{"formula": "4H-silicon carbide", "case": "oxygen–sulfur complex (O_C–S_C), 4H polytype, charge +2, on the C site with 4 Si at 1.89 Å", "xc": "DFT (r2SCAN)", "q_Bader(C) for one atom 3.5 Å from the defect center [e]": -2.71, "net Bader charge of one silicon atom located 3.5 Å from the center of the defect, for the lower-valued of 2 kinds of site there [e]": 2.17, "Si QTAIM charge (single atom, 3.5 Å from the defect centre, higher-valued of 2 site types there) [e]": 2.71, "mean QTAIM charge q(C) of 2 atoms 4.0 Å from the centre of the defect [e]": -2.74}
{"formula": "(0001) face of low quartz (α-SiO2), terminated by geminal silanols at 9.7 per nm²", "case": "C atom (in a molecule with no bond to the surface; bonded to 3 H and C; one of 2 alike) of intact adsorbed iPrOH, coverage 0.70 per nm²", "xc": "r²SCAN on r²SCAN+rVV10 geometries", "ground-state q_Bader(C) [e]": 0.05, "Bader charge on C in the core-hole state, including the charge of the hole [e]": -1.09, "increase in the adsorbate's Bader electron population with the core hole (an overestimate of the charge transfer)": 0.06}
{"formula": "hydroxylated monoclinic HfO2(-111), with 2.3 terminal OH and 2.3 bridging OH per nm²", "case": "C atom (in C6H14O3V; bonded to 3 H and C; one of 4 alike) of the adsorbed product of the step O-H* + VO(OiPr)3 → O-VO(OiPr)2* + iPrOH, coverage 0.76 per nm²", "xc": "r²SCAN on r²SCAN+rVV10 geometries", "remark": "the product may have lower forms", "ground-state q_Bader(C) [e]": 0.07, "Bader charge on C in the core-hole state, including the charge of the hole [e]": -1.10, "increase in the adsorbate's Bader electron population with the core hole (an overestimate of the charge transfer)": 0.15, "initial-state C 1s CLS range over like atoms (max − min) [eV]": 0.09}
{"formula": "bare Si(100) in the p(2×2) buckled-dimer reconstruction", "case": "C atom (in C5H5; bonded to H and 2 C; C-C 1.42 Å) of the adsorbed product of the step MgCp2 → Mg(C5H5)* + C5H5*, coverage 0.85 per nm²", "xc": "r²SCAN on r²SCAN+rVV10 geometries", "remark": "the product may have lower forms", "ground-state q_Bader(C) [e]": -0.04}